First-principles data

Zn4Te3Se (space group P-43m), interstitial Fe; the study of a defect (r2SCAN+rVV10, against HSE06's band edges); ΔE$_{f}$ of the defect at midgap under optimal growth conditions for its formation: 2.14 eV; formation energy of the interstitial with the Fermi level at midgap, referenced to the pure element: 2.14 eV
tetragonal CdBe$_{4}$Te$_{5}$ (space group #119), P-for-Te substitution; the study of a defect (r2SCAN+rVV10, against HSE06's band edges); ΔE$_{f}$ of the defect at midgap under optimal growth conditions for its formation: -0.06 eV; formation energy of the defect on its preferred site (Fermi level at midgap, most favourable chemical potentials): -0.06 eV
rhombohedral Sc$_{3}$IrO$_{6}$ (space group #148), interstitial Rh; the study of a defect (r2SCAN, against HSE06's band edges); ΔE$_{f}$ of the defect at midgap under optimal growth conditions for its formation: 4.51 eV; formation energy of the interstitial with the Fermi level at midgap, referenced to the pure element: 4.33 eV; formation energy of the defect on its preferred site (Fermi level at midgap, most favourable chemical potentials): 4.51 eV
AgMg2AlTe4 (space group I-42m), Li on Mg's site; the study of a defect (r2SCAN+rVV10, against HSE06's band edges, with one trapped carrier's self-interaction removed); ΔE$_{f}$ of the defect at midgap under optimal growth conditions for its formation: -0.01 eV